Computed values

Q: What does r2SCAN shifted to the HSE06 gap give for cubic F7GaLi4 in F-43m?
A: The absorption threshold for vertical transitions at α = 10 μm⁻¹ is 9.59 eV, the direct-transition absorption coefficient α(589 nm) is 0.00 per μm and the theoretical maximum power conversion efficiency of a 0.5 μm thick solar cell from direct absorption is 0.0 %.

Task: estimate the r2SCAN+U shifted to the HSE06 gap result for monoclinic BCaO5W in C2/c.
Answer: absorption threshold for vertical transitions at α = 10 μm⁻¹ 2.01 eV and theoretical maximum power conversion efficiency of a 0.5 μm thick solar cell from direct absorption 22.0 %

Q: What does r2SCAN shifted to the HSE06 gap give for cubic Cs2NaCmF6 in Fm-3m?
A: The absorption threshold for vertical transitions at α = 10 μm⁻¹ is 7.81 eV, the direct-transition absorption coefficient α(589 nm) is 0.00 per μm and the theoretical maximum power conversion efficiency of a 0.5 μm thick solar cell from direct absorption is 0.0 %.

Q: What does r2SCAN shifted to the HSE06 gap give for lutetium aluminum garnet (Lu3Al5O12)?
A: The absorption threshold for vertical transitions at α = 10 μm⁻¹ is 7.56 eV, the direct-transition absorption coefficient α(589 nm) is 0.00 per μm and the theoretical maximum power conversion efficiency of a 0.5 μm thick solar cell from direct absorption is 0.0 %.

Task: estimate the r2SCAN shifted to the HSE06 gap result for cubic H6LiRuY in F-43m.
Answer: absorption threshold for vertical transitions at α = 10 μm⁻¹ 5.63 eV, direct-transition absorption coefficient α(589 nm) 0.00 per μm and theoretical maximum power conversion efficiency of a 0.5 μm thick solar cell from direct absorption 0.0 %

Task: estimate the r2SCAN shifted to the HSE06 gap result for trigonal BaO6PoRu in P312.
Answer: absorption threshold for vertical transitions at α = 10 μm⁻¹ 1.61 eV and theoretical maximum power conversion efficiency of a 0.5 μm thick solar cell from direct absorption 29.5 %

Task: estimate the r2SCAN shifted to the HSE06 gap + SOC result for cubic K2NpO6Y in Fm-3m.
Answer: absorption threshold for vertical transitions at α = 10 μm⁻¹ 3.99 eV, direct-transition absorption coefficient α(589 nm) 0.00 per μm and theoretical maximum power conversion efficiency of a 0.5 μm thick solar cell from direct absorption 5.9 %

Task: estimate the r2SCAN shifted to the HSE06 gap result for trigonal IO8PaS2 in P-3m1.
Answer: absorption threshold for vertical transitions at α = 10 μm⁻¹ 1.95 eV and theoretical maximum power conversion efficiency of a 0.5 μm thick solar cell from direct absorption 22.2 %